Computed values

CoMn (No. 221) (+4.5% uniaxial strain along [001]) was studied in DFT (PBEsol), where its density of states N(E) averaged over approximately EF ± 0.2 eV equals 0.945 states/eV per atom, its avg. Fermi velocity vF equals 3.036 10⁵ m/s, its spin polarization around the Fermi energy equals 81.28 %, its maximum local spin moment equals 2.761 μB, its magnetocrystalline anisotropy K per atom (K > 0 for an easy axis) equals 0.029 meV per atom and its Ku equals 0.408 MJ/m³.
Zr3Pd4In2 (P-3m1) (at 9 GPa) was studied in hybrid DFT (HSE06), where its density of states N(E) averaged over approximately EF ± 0.2 eV equals 0.357 states/eV per atom.
Within rev-vdW-DF2, S₅SnTeV₂ (No. 156) (on the lattice of SnMo2S5Te) is found to have a density of states N(E) averaged over approximately EF ± 0.2 eV of 0.450 states/eV per atom, a spin polarization around the Fermi energy of -58.34 % and a maximum local spin moment of 0.718 μB.
CrMnP₂ (No. 194) (on the lattice of MnWP2) was studied in AM05, where its density of states N(E) averaged over approximately EF ± 0.2 eV equals 0.698 states/eV per atom, its spin polarization around the Fermi energy equals -13.93 % and its maximum local spin moment equals 1.810 μB.
As₂Ga₅N₂P (No. 160) (-2.4% biaxial strain in the (0001) plane) was studied in DFT (PBEsol), where its density of states N(E) averaged over approximately EF ± 0.2 eV equals 0.052 states/eV per atom, its E_strain equals 12.45 meV per atom and its mean in-plane stress σ∥ (positive = tensile) equals -4.953 GPa.
Within DFT (PBEsol), H₃Ru (No. 221) is found to have a density of states N(E) averaged over approximately EF ± 0.2 eV of 0.338 states/eV per atom, an avg. Fermi velocity vF of 5.960 10⁵ m/s, a shear modulus (VRH average) of 115.8 GPa, a polycrystalline Young's modulus (Hill) of 300.4 GPa, a stiffness matrix element C11 of 523.5 GPa and a stiffness matrix element C12 of 107.8 GPa.
Within DFT (PBEsol), AlMg₂Ni (No. 194) (+1.5% uniaxial strain along [1-100]) is found to have a density of states N(E) averaged over approximately EF ± 0.2 eV of 0.360 states/eV per atom, an E_strain of 1.013 meV per atom and an axial stress under uniaxial loading (tensile positive) of 1.343 GPa.
Cl₄KOOs (No. 12) was studied in rev-vdW-DF2, where its density of states N(E) averaged over approximately EF ± 0.2 eV equals 0.657 states/eV per atom, its spin polarization around the Fermi energy equals -49.53 % and its maximum local spin moment equals 0.535 μB.
Within DFT (r2SCAN), FeB-type titanium monosilicide (+2.4% shear strain between [001] and [100]) is found to have a density of states N(E) averaged over approximately EF ± 0.2 eV of 0.281 states/eV per atom, an E_strain of 2.748 meV per atom and a shearing stress of 2.471 GPa.
Within SG4, BaIrK₂O₅ (No. 71) (+1% biaxial strain in the (001) plane) is found to have a density of states N(E) averaged over approximately EF ± 0.2 eV of 0.755 states/eV per atom, an E_strain of 1.916 meV per atom and a mean in-plane stress σ∥ (positive = tensile) of 2.131 GPa.
A15 AuTa₃ (No. 223) (-1% biaxial strain in the (111) plane) was studied in DFT (LDA), where its density of states N(E) averaged over approximately EF ± 0.2 eV equals 1.460 states/eV per atom.
SSe₃Te₂Zr₃ (No. 156) (-2.4% biaxial strain in the (0001) plane) was studied in HSE06+D3(BJ), where its density of states N(E) averaged over approximately EF ± 0.2 eV equals 0.162 states/eV per atom.
Within hybrid DFT (HSE06), Pb₄Pd₃ (No. 166) is found to have a density of states N(E) averaged over approximately EF ± 0.2 eV of 0.362 states/eV per atom.
Within DFT (r2SCAN), C₄Cr₄Sc (No. 87) is found to have a density of states N(E) averaged over approximately EF ± 0.2 eV of 0.745 states/eV per atom.
Within DFT (PBEsol), AsS₄Sc₄ (No. 12) (+4.5% uniaxial strain along [100], other dimensions held) is found to have a density of states N(E) averaged over approximately EF ± 0.2 eV of 0.274 states/eV per atom, an E_strain of 14.10 meV per atom and an axial stress under uniaxial loading (tensile positive) of 4.926 GPa.
Within rMS-RPBEl, PbU (No. 141) is found to have a density of states N(E) averaged over approximately EF ± 0.2 eV of 2.329 states/eV per atom, an avg. Fermi velocity vF of 1.622 10⁵ m/s, a spin polarization around the Fermi energy of 67.83 % and a maximum local spin moment of 2.566 μB.